Computed values

Experimentally, Cs2MoO4 (Pnma) has a density of 4.38 g/cm³ (orthorhombic, 298 K). DFT-r2SCAN gives α-cesium molybdate [Pnma, orthorhombic] a density of 4.35 g cm⁻³, a decomposition energy ΔE_d (compound minus competing phases) of -165 meV per atom and a cohesion energy of 4.91 eV per atom.
DFT-r2SCAN predicts that AuRhTh2 [P2_1/m, monoclinic] has a formation energy per atom of -0.84 eV per atom.
DFT-r2SCAN predicts that MoCaO3 [Imma, orthorhombic] has a computed band gap of 0.00 eV.
r²SCAN+rVV10 gives calcium bromide chloride [Pca2_1, orthorhombic] a density of 3.14 g cm⁻³ and a cohesion energy of 4.19 eV per atom.
DFT-r2SCAN gives LiICl6 [R-3] a volume of 25.4 Å³/atom.
PBEsol, quasi-harmonic to first order gives Rh3Pb7 [Im-3m] a PBEsol coefficient of linear thermal expansion (CLTE) at 300 K, averaged over the three axes of 15.2 ppm/K, an average linear thermal expansion coefficient from 300 to 1000 K calculated with PBEsol of 15.6 ppm/K, a thermodynamic Gruneisen parameter γ_th from PBEsol at T = 300 K of 2.21 and a PBEsol thermal pressure coefficient at 300 K of 3.94 MPa/K.
PBEsol, fully quasi-harmonic predicts that PmErIn2Te4 [R-3m] has a PBEsol orientation-averaged coefficient of linear thermal expansion α at 300 K in the full quasiharmonic approximation of 22.9 ppm/K.
DFT-r2SCAN predicts that TlCsBr2F2 [P4/mmm, tetragonal] has a net magnetization of 0.00 μB per atom.
DFT-PBE predicts that PtScLi [F-43m, cubic] has a density of 6.83 g cm⁻³, a decomposition energy ΔE_d (compound minus competing phases) of 144 meV per atom, a cohesion energy of 4.42 eV per atom and a N(E_F) of 0.34 per eV per atom.
DFT-r2SCAN predicts that TaLiCs2S4 [Fddd, orthorhombic] (temperature: 300) has a highest principal lattice thermal conductivity (LTC) at 300 K from an r2SCAN phonon BTE calculation of 0.54 W/(m·K), an isotopically pure average lattice thermal conductivity at 300 K (r2SCAN, BTE) of 0.35 W/(m·K), a τ_4ph⁻¹/τ_tot⁻¹ for heat-carrying modes (r2SCAN-BTE, T = 300 K) of 31 % and a phonon MFP at 50% of cumulative κ_L at 300 K from the Boltzmann transport equation with r2SCAN of 2.3 nm.
DFT-r2SCAN gives ZnKP [P-6m2, hexagonal] (temperature: 300) a highest principal lattice thermal conductivity (LTC) at 300 K from an r2SCAN phonon BTE calculation of 8.46 W/(m·K), a κ_lat along the lowest-conductivity axis (T = 300 K, r²SCAN) of 2.57 W/(m·K), a κ_L,max/κ_L,min (r2SCAN, 300 K) of 3.3, an isotopically pure average lattice thermal conductivity at 300 K (r2SCAN, BTE) of 6.81 W/(m·K), an average relative linewidth ⟨Γ/ω⟩ at 300 K from the r2SCAN phonon Boltzmann equation of 1.0 % and a phonon MFP at 50% of cumulative κ_L at 300 K from the Boltzmann transport equation with r2SCAN of 21.0 nm.
DFT-r2SCAN gives ZnRu [Pm-3m, cubic] a computed band gap of 0.00 eV.